Simulation summary

* La2Ir3Al intermetallic in No. 166: r²SCAN density 12.72 g/cm³, cohesive energy 6.34 eV/atom, states at Fermi level 0.342 per eV per atom
* Mg6Zn2NiO9 in P-3m1, temperature: 300, grain: 20: Boltzmann equation in r²SCAN mean width of the phonons, as a share of their frequency, at 300 K by the Boltzmann equation in r2SCAN 1.76 %
* S1 Se2 in No. 5: r²SCAN+rVV10 energy of formation 0.0 eV per atom
* O12 Pb2 Si3 Te2 in No. 198: HSE06 calculated least direct gap 5.09 eV, calculated band gap with spin-orbit coupling 4.83 eV
* lithium gallium silicide LiGa6Si in No. 166: r²SCAN+rVV10 energy of formation -0.1 eV per atom
* As1 Li1 Ni1 O4 in No. 91: r²SCAN+U shear modulus 80 GPa, Young's modulus 201 GPa
* cesium bismuth iron oxide Cs4BiFeO6 in No. 38: r²SCAN+U bulk modulus 45 GPa
* Nb2CuC in P63/mmc: GGA-PBEsol bulk modulus 194 GPa